Computed values

## interstitial oxygen in the asymmetric Σ17 (1 -5 5)/(-7 -1 1) boundary with 61.9° misorientation in fluorite-structured CoSi2, site no. 2 of 77 in order of increasing energy from a machine-learning potential, 0.99 solutes per nm²
RPBE results
remark: not checked against measurements; may depend on the cell's size
E(segregated) − E(most stable site in bulk CoSi2): -1.15 eV